Computed values

ωB97X-D3(BJ) run on intermediate in the gas-phase ligand metathesis RhCl(CO)₂ + SiH(CH₃)₃ → RhH(CO)₂ + SiCl(CH₃)₃, singlet, Rh–Cl not yet broken, Rh–H already formed, no other reacting bond present finished: Rh-Cl distance (bond that the reaction breaks) = 2.34 Å, Rh-Cl Mayer bond order (bond that the reaction breaks) = 0.91, Si-H distance (bond that the reaction breaks) = 2.10 Å, Si-H Mayer bond order (bond that the reaction breaks) = 0.16, Rh-H distance (bond that the reaction forms) = 1.57 Å, Rh-H Mayer bond order (bond that the reaction forms) = 0.77
ωB97X-D3(BJ) run on protonolysis reaction RhCl(CO)₂(g) + N₂H₄(g) → Rh(NH₂NH)(CO)₂(g) + HCl(g) finished: Rh-Cl distance (reacting bond in the first reactant) = 2.24 Å, Rh-Cl Mayer bond order (reacting bond in the first reactant) = 0.84, Hirshfeld charge on the Rh in the first reactant = 0.27 e, H-N distance (reacting bond in the second reactant) = 1.02 Å, H-N Mayer bond order (reacting bond in the second reactant) = 0.99
ωB97X-D3(BJ) run on gaseous RhClBr, name: bromochlororhodium finished: Rh-Cl distance = 2.208 Å, Rh-Br distance = 2.337 Å, Br-Rh-Cl angle = 180 degrees
ωB97X-D3(BJ) run on gas-phase ligand-exchange reaction RhCl₃ + Al(C₂H₅)₃ → Rh(C₂H₅)Cl₂ + Al(C₂H₅)₂Cl (remark: a ground state's spin is unsure) finished: Rh-Cl distance (reacting bond in the first reactant) = 2.16 Å, Rh-Cl Mayer bond order (reacting bond in the first reactant) = 1.09, Hirshfeld charge on the Rh in the first reactant = 0.47 e
ωB97X-D3(BJ) run on gas-phase ligand-transfer reaction leading from RhCl(CO)₂ + Al(N(CH₃)₂)3 to Rh(N(CH₃)₂)(CO)₂ + Al(N(CH₃)₂)2Cl finished: Rh-Cl distance (reacting bond in the first reactant) = 2.24 Å, Rh-Cl Mayer bond order (reacting bond in the first reactant) = 0.84, Hirshfeld charge on the Rh in the first reactant = 0.27 e, Al-N distance (reacting bond in the second reactant) = 1.78 Å, Al-N Mayer bond order (reacting bond in the second reactant) = 1.11, Hirshfeld charge on the Al in the second reactant = 0.58 e
ωB97X-D3(BJ) run on gas-phase ligand-exchange reaction RhCl(CO)₂ + AlI₃ → RhI(CO)₂ + AlClI₂ finished: Rh-Cl distance (reacting bond in the first reactant) = 2.24 Å, Rh-Cl Mayer bond order (reacting bond in the first reactant) = 0.84, Hirshfeld charge on the Rh in the first reactant = 0.27 e, Al-I distance (reacting bond in the second reactant) = 2.43 Å, Al-I Mayer bond order (reacting bond in the second reactant) = 1.29, Hirshfeld charge on the Al in the second reactant = 0.35 e